DFT results

a-Si3N4 with 4.3 NH2/nm² and 4.3 NH/nm², reaction N-H* + Hf(OtBu)4 → N-Hf(OtBu)3* + tBuOH (Hf(OtBu)4 = tetrakis(tert-butoxo)hafnium) at a full inhibitor layer of acetic acid (bound by AcOH + NH2* → C2H3O2* + NH3; 4.3 per nm²), 1.16 nm² cell, gas at 10 Pa by transition-state theory on HSE06-D3(BJ)//r2SCAN+rVV10 (remark: not checked against measurements; from a constrained structure, not a true saddle; its edge-sharing tetrahedra may be unusually reactive; one patch of a glass that a learned potential made; the slab has a lower form; with estimated vibrations) => log10 of the reactive sticking coefficient at 250 °C -28.8
gas-phase reaction Hf(N(CH3)2)3Cp + SiH3NHSiH3 → Hf(N(SiH3)2)(N(CH3)2)2Cp + HN(CH3)2, second reactant: a molecular model of an imide bridge; surface modeled: silicon nitride by transition-state theory with Eckart tunneling on ωB97M-V//ωB97X-D3(BJ) (remark: not checked against measurements) => log10 of the ratio of reaction rate to collision rate at 100 °C in the high-pressure limit -10.2, log10 of the ratio of reaction rate to collision rate at 200 °C in the high-pressure limit -9.7, log10 of the ratio of reaction rate to collision rate at 300 °C in the high-pressure limit -9.4, log10 of the ratio of reaction rate to collision rate at 400 °C in the high-pressure limit -9.1
amorphous Ta2O5 with 4.7 OH per 100 Å² of surface, reaction O-[C3H9Si]* + Ru(EtCp)2 → O-Ru(EtCp)* + [C3H9Si]EtCp (Ru(EtCp)2 = bis(ethylcyclopentadienyl)ruthenium) at a full inhibitor layer of (dimethylamino)trimethylsilane (bound by SiMe3(NMe2) + H* → SiC3H9* + C2H7N; 3.9 per nm²), 1.27 nm² cell, gas at 10 Pa by transition-state theory on HSE06-D3(BJ)//r2SCAN+rVV10 (remark: not checked against measurements; from a constrained structure, not a true saddle; one patch of a glass that a learned potential made; the slab has a lower form; with estimated vibrations) => log10 of the reactive sticking coefficient at 250 °C -63.5
gas-phase reaction Si(CH3)3(N(CH3)2) + Si(OH)(NH2)3 → Si(CH3)3(OSi(NH2)3) + HN(CH3)2, second reactant: a molecular model of a silanol on nitride; surface modeled: silicon nitride by transition-state theory with Eckart tunneling on ωB97M-V//ωB97X-D3(BJ) (remark: not checked against measurements) => log10 of the ratio of reaction rate to collision rate at 100 °C in the high-pressure limit -15.3, log10 of the ratio of reaction rate to collision rate at 200 °C in the high-pressure limit -13.8, log10 of the ratio of reaction rate to collision rate at 300 °C in the high-pressure limit -12.8, log10 of the ratio of reaction rate to collision rate at 400 °C in the high-pressure limit -12.0
gas-phase reaction RuO4 + Si(OH)(CH3)(OSiH3)2 → RuO3(OSi(CH3)(OSiH3)2)(OH), second reactant: a molecular model of a silanol beside a methyl; surface modeled: a low-k organosilicate by transition-state theory with Eckart tunneling on ωB97M-V//ωB97X-D3(BJ) (remark: not checked against measurements) => log10 of the ratio of reaction rate to collision rate at 100 °C in the high-pressure limit -22.0, log10 of the ratio of reaction rate to collision rate at 200 °C in the high-pressure limit -18.6, log10 of the ratio of reaction rate to collision rate at 300 °C in the high-pressure limit -16.4, log10 of the ratio of reaction rate to collision rate at 400 °C in the high-pressure limit -14.9
clean Mo(110), reaction Mo(C6H6)2 → C12H11Mo* + H* (by C-H scission) at a full inhibitor layer of acetic acid (bound by AcOH → C2H3O* + O* + ½ H2; 3.9 per nm²), less one molecule per cell,, 1.54 nm² cell, gas at 10 Pa by transition-state theory on rev-vdW-DF2//r2SCAN+rVV10 (remark: not checked against measurements; a spectator ligand has slipped on or left its metal; a structure isn't fully relaxed; an unconfirmed saddle; the inhibitors move aside, over an unknown barrier; with estimated vibrations) => log10 of the reactive sticking coefficient at 250 °C 0.0
hydroxylated m-ZrO2(-111) with 4.5 bridging OH/nm², reaction OH* + BuPO3H2 → O2P(OH)Bu* + H2O (BuPO3H2 = butylphosphonic acid), 1.33 nm² cell, gas at 10 Pa by transition-state theory on rev-vdW-DF2//r2SCAN+rVV10 (remark: this method missed its lab check on sticking probabilities; an upper limit; no saddle was found; with estimated vibrations) => log10 of the reactive sticking coefficient at 250 °C 0.0
gas-phase reaction of Ru(CH2CHCHCH2)(CO)2 with NH3 giving the oxidative-addition product RuH(CH2CHCHCH2)(NH2)(CO)2 by transition-state theory with Eckart tunneling on ωB97M-V//ωB97X-D3(BJ) (remark: this method missed its lab check on rates; part of the path wasn't followed, so the barrier may be higher; may be far slower at low pressure) => log10 of the ratio of reaction rate to collision rate at 100 °C in the high-pressure limit -17.4, log10 of the ratio of reaction rate to collision rate at 200 °C in the high-pressure limit -14.7, log10 of the ratio of reaction rate to collision rate at 300 °C in the high-pressure limit -12.9, log10 of the ratio of reaction rate to collision rate at 400 °C in the high-pressure limit -11.7
bare Ru(0001), reaction SiH3(NiPr2) → SiH2(NiPr2)* + H* (SiH3(NiPr2) = (diisopropylamino)silane), 1.01 nm² cell, gas at 10 Pa by transition-state theory on r2SCAN+rVV10 (remark: this method missed its lab check on sticking probabilities; a lower, reacted state exists; an upper limit; no saddle was found) => log10 of the reactive sticking coefficient at 250 °C 0.0
gas-phase reaction of Ru(CH2CHCH2)2 with SiH2Cl2 giving the oxidative-addition product RuH(CH2CHCH2)2(SiHCl2) by transition-state theory with Eckart tunneling on ωB97M-V//ωB97X-D3(BJ) (remark: this method missed its lab check on rates; in ωB97M-V at 300 °C it's limited by collisions, so only an upper bound; overstated, as the saddle lies below the reactants; may be far slower at low pressure) => log10 of the ratio of reaction rate to collision rate at 100 °C in the high-pressure limit 0.0, log10 of the ratio of reaction rate to collision rate at 200 °C in the high-pressure limit 0.0, log10 of the ratio of reaction rate to collision rate at 300 °C in the high-pressure limit 0.0, log10 of the ratio of reaction rate to collision rate at 400 °C in the high-pressure limit 0.0
gas-phase reaction MoCl5 + SiH(OSiH3)3 → MoHCl4 + SiCl(OSiH3)3, second reactant: a molecular model of a hydride; surface modeled: silica by transition-state theory with Eckart tunneling on ωB97M-V//ωB97X-D3(BJ) (remark: not checked against measurements) => log10 of the ratio of reaction rate to collision rate at 100 °C in the high-pressure limit -11.2, log10 of the ratio of reaction rate to collision rate at 200 °C in the high-pressure limit -10.3, log10 of the ratio of reaction rate to collision rate at 300 °C in the high-pressure limit -9.6, log10 of the ratio of reaction rate to collision rate at 400 °C in the high-pressure limit -9.2
gas-phase ligand exchange between WCl6 and AlI3 to form WCl5I and AlClI2 by transition-state theory with Eckart tunneling on ωB97M-V//ωB97X-D3(BJ) (remark: not checked against measurements) => log10 of the ratio of reaction rate to collision rate at 100 °C in the high-pressure limit -7.3, log10 of the ratio of reaction rate to collision rate at 200 °C in the high-pressure limit -7.0, log10 of the ratio of reaction rate to collision rate at 300 °C in the high-pressure limit -6.8, log10 of the ratio of reaction rate to collision rate at 400 °C in the high-pressure limit -6.6
the gas-phase silylation Pt(MeCp)(CH3)3 + SiH4 → Pt(SiH3)(CH3)3 + MeCpH, MeCpH: 1-methylcyclopentadiene by transition-state theory with Eckart tunneling on ωB97M-V//ωB97X-D3(BJ) (remark: not checked against measurements) => log10 of the ratio of reaction rate to collision rate at 100 °C in the high-pressure limit -25.5, log10 of the ratio of reaction rate to collision rate at 200 °C in the high-pressure limit -21.1, log10 of the ratio of reaction rate to collision rate at 300 °C in the high-pressure limit -18.3, log10 of the ratio of reaction rate to collision rate at 400 °C in the high-pressure limit -16.2
gas-phase reaction Hf(CH3)2Cp2 + SiH3NHSiH3 → Hf(N(SiH3)2)(CH3)Cp2 + CH4, second reactant: a molecular model of an imide bridge; surface modeled: silicon nitride by transition-state theory with Eckart tunneling on ωB97M-V//ωB97X-D3(BJ) (remark: not checked against measurements) => log10 of the ratio of reaction rate to collision rate at 100 °C in the high-pressure limit -16.3, log10 of the ratio of reaction rate to collision rate at 200 °C in the high-pressure limit -14.7, log10 of the ratio of reaction rate to collision rate at 300 °C in the high-pressure limit -13.5, log10 of the ratio of reaction rate to collision rate at 400 °C in the high-pressure limit -12.7
gas-phase reaction Si(CH3)3(N(CH3)2) + Si(CH3)(OSiH3)3 → Si(CH3)4 + Si(OSiH3)3(N(CH3)2), second reactant: a molecular model of a methyl; surface modeled: a low-k organosilicate by transition-state theory with Eckart tunneling on ωB97M-V//ωB97X-D3(BJ) (remark: not checked against measurements) => log10 of the ratio of reaction rate to collision rate at 100 °C in the high-pressure limit -39.9, log10 of the ratio of reaction rate to collision rate at 200 °C in the high-pressure limit -33.4, log10 of the ratio of reaction rate to collision rate at 300 °C in the high-pressure limit -29.1, log10 of the ratio of reaction rate to collision rate at 400 °C in the high-pressure limit -26.0
gas-phase reaction HfI4 + Si(OSiH3)3 → HfI3 + SiI(OSiH3)3, second reactant: a molecular model of an E′ centre, which is a threefold Si with an unpaired electron; surface modeled: silica by transition-state theory with Eckart tunneling on ωB97M-V//ωB97X-D3(BJ) (remark: not checked against measurements; another of the model's groups binds in the highest saddle, which may lie too low; overstated, as the saddle lies below the reactants; strong spin-orbit coupling is left out) => log10 of the ratio of reaction rate to collision rate at 100 °C in the high-pressure limit -5.8, log10 of the ratio of reaction rate to collision rate at 200 °C in the high-pressure limit -6.1, log10 of the ratio of reaction rate to collision rate at 300 °C in the high-pressure limit -6.2, log10 of the ratio of reaction rate to collision rate at 400 °C in the high-pressure limit -6.2
clean Rh(111), reaction H2 → H* + H*, 0.99 nm² cell, gas at 10 Pa by transition-state theory on optB88-vdW//r2SCAN+rVV10 (remark: r2SCAN+rVV10 missed its lab check on barriers; its electronic state is in doubt; no saddle was found; r2SCAN+rVV10's magnetism here may be an artefact) => log10 of the reactive sticking coefficient at 250 °C 0.0
the gas-phase ligand exchange Pt(MeCp)(CH3)3 + AlCl3 → Pt(MeCp)(CH3)2Cl + Al(CH3)Cl2 by transition-state theory with Eckart tunneling on ωB97M-V//ωB97X-D3(BJ) (remark: not checked against measurements) => log10 of the ratio of reaction rate to collision rate at 100 °C in the high-pressure limit -13.9, log10 of the ratio of reaction rate to collision rate at 200 °C in the high-pressure limit -12.4, log10 of the ratio of reaction rate to collision rate at 300 °C in the high-pressure limit -11.3, log10 of the ratio of reaction rate to collision rate at 400 °C in the high-pressure limit -10.6
clean W(110), reaction Mo(C6H6)2 → C12H11Mo* + H* (by C-H scission) at a full inhibitor layer of acetylacetone (enol) (bound by Hacac → C5H7O2* + ½ H2; 2.7 per nm²), less one molecule per cell,, 1.48 nm² cell, gas at 10 Pa by transition-state theory on optB88-vdW//r2SCAN+rVV10 (remark: not checked against measurements; a spectator ligand has slipped on or left its metal; a structure isn't fully relaxed; other bonds change too; with estimated vibrations) => log10 of the reactive sticking coefficient at 250 °C 0.0
amorphous SiO2 with 4.1 OH per 100 Å² of surface, reaction [C4H10O3P]* + Mo(PhEt)2 → [C4H10O3P]Mo(PhEt)* + PhEt (Mo(PhEt)2 = bis(ethylbenzene)molybdenum) at a full inhibitor layer of butylphosphonic acid (bound by BuPO3H2 + OH* → PC4H10O3* + H2O; 3.4 per nm²), less one molecule per cell,, 1.45 nm² cell, gas at 10 Pa by transition-state theory on HSE06-D3(BJ)//r2SCAN+rVV10 (remark: not checked against measurements; no saddle was found; one patch of a glass that a learned potential made; the products lie above the transition state; the slab has a lower form; with estimated vibrations) => log10 of the reactive sticking coefficient at 250 °C -26.7
amorphous TiO2 with 4.1 OH per 100 Å² of surface, reaction [C6H6N]* + MoCl5 → Cl* + [C6H6N]MoCl4 at a full inhibitor layer of aniline (bound by aniline + OH* → C6H6N* + H2O; 2.7 per nm²), 1.46 nm² cell, gas at 10 Pa by transition-state theory on rev-vdW-DF2//r2SCAN+rVV10 (remark: not checked against measurements; from a constrained structure, not a true saddle; one patch of a glass that a learned potential made; the products lie above the transition state; with estimated vibrations) => log10 of the reactive sticking coefficient at 400 °C 0.0
bare TiN(100) slab, reaction Ru(chd)(CO)3 → Ru(chd)(CO)2* + CO* (Ru(chd)(CO)3 = tricarbonyl(1,3-cyclohexadiene)ruthenium) at a full inhibitor layer of acetic acid (bound by AcOH → C2H3O2* + ½ H2; 5.6 per nm²), 1.78 nm² cell, gas at 10 Pa by transition-state theory on optB88-vdW//r2SCAN+rVV10 (remark: not checked against measurements; from a constrained structure, not a true saddle; with estimated vibrations) => log10 of the reactive sticking coefficient at 250 °C -36.8
the gas-phase ligand exchange Ir(CH2CHCHCH2)Cp + AlH3 → IrH(CH2CHCHCH2) + AlH2Cp by transition-state theory with Eckart tunneling on ωB97M-V//ωB97X-D3(BJ) (remark: not checked against measurements; in ωB97M-V at 300 °C it's limited by the products' separation, so only an upper bound; one step's saddle wasn't found in DFT) => log10 of the ratio of reaction rate to collision rate at 100 °C in the high-pressure limit -20.5, log10 of the ratio of reaction rate to collision rate at 200 °C in the high-pressure limit -15.6, log10 of the ratio of reaction rate to collision rate at 300 °C in the high-pressure limit -12.5, log10 of the ratio of reaction rate to collision rate at 400 °C in the high-pressure limit -10.2
gas-phase conversion of SiH2Cl2 to SiHCl3 via protonolysis by HCl with release of H2 by transition-state theory with Eckart tunneling on ωB97M-V//ωB97X-D3(BJ) (remark: this method missed its lab check on rates) => log10 of the ratio of reaction rate to collision rate at 100 °C in the high-pressure limit -25.2, log10 of the ratio of reaction rate to collision rate at 200 °C in the high-pressure limit -20.6, log10 of the ratio of reaction rate to collision rate at 300 °C in the high-pressure limit -17.6, log10 of the ratio of reaction rate to collision rate at 400 °C in the high-pressure limit -15.5